Computed values

V$_{3}$Al$_{2}$C [P4$_{1}$32], B$_{C}$ center, 1 in 4 / HSE06 / ΔE$_{sub}$ 0.42 eV
neptunium trihydride [P-3m1], La$_{Np}$ center, 1 in 12 / PBEsol / ΔE$_{sub}$ -1.41 eV
chalcopyrite cadmium germanium phosphide [I-42d], B$_{Ge}$ center, 1 in 8 / PBEsol+D3(BJ) (remark: doubtful: it includes the strain energy of another functional's geometry) / ΔE$_{sub}$ 0.58 eV
Ag3PS4 [Pmn21], C substituting for P, 1 in 4 / HSE06 (remark: doubtful: it includes the strain energy of another functional's geometry) / ΔE$_{sub}$ 3.87 eV
La$_{2}$Pt$_{2}$Ge$_{3}$ [P2$_{1}$/m], Si$_{Ge}$ center (3-fold site), 1 in 12 / PET-OMat-S (machine-learned potential) / ΔE$_{sub}$ -0.30 eV
Zr$_{6}$RhBi$_{2}$ [P-62m], Ge$_{Bi}$ center, 1 in 6 / PBEsol / ΔE$_{sub}$ -0.75 eV
Na$_{2}$ZnGe$_{2}$Se$_{6}$ [Fmmm], As$_{Se}$ center (2-fold site), 1 in 24 / r2SCAN / ΔE$_{sub}$ 1.59 eV
Fr$_{2}$CrSe$_{2}$ [Ibam], Li$_{Cr}$ center, 1 in 6 / r2SCAN (remark: doubtful: it includes the strain energy of another functional's geometry) / ΔE$_{sub}$ -1.62 eV
Sc$_{3}$VRu$_{4}$ [P4/mmm], Mg$_{Sc}$ center (14-fold site), 1 in 12 / PBEsol / ΔE$_{sub}$ 1.33 eV
HfTiGe [P31m], Ta substituting for Hf, 1 in 9 / PBEsol / ΔE$_{sub}$ 0.52 eV
La$_{2}$Rh$_{3}$Ni [R-3m], Ag$_{Rh}$ center, 1 in 12 / PET-OMat-S (machine-learned potential) / ΔE$_{sub}$ 1.01 eV
TiSnSe$_{4}$ [P-1], Hf$_{Sn}$ center, 1 in 4 / rVV10 / ΔE$_{sub}$ -2.93 eV
Sr$_{2}$Fe$_{3}$O$_{3}$S$_{2}$ [Pbam], N$_{S}$ center, 1 in 8 / r2SCAN / ΔE$_{sub}$ 2.73 eV
Fe3Co4NiB4 [Cmm2], Zn substituting for Fe (next to 4 B, 8 Co, 1 Fe and 2 Ni), 1 in 9 / r2SCAN / ΔE$_{sub}$ 0.96 eV
Zr$_{2}$NbSe$_{6}$, Te$_{Se}$ center (next to 1 Nb and 2 Zr) in a sheet, 1 in 18 / HSE06 (remark: doubtful: it includes the strain energy of another functional's geometry) / ΔE$_{sub}$ 0.73 eV
Cd$_{2}$HgZnS$_{4}$ [Pm], Cu$_{Hg}$ center, 1 in 4 / SevenNet-l3i5 (machine-learned potential) / ΔE$_{sub}$ 0.05 eV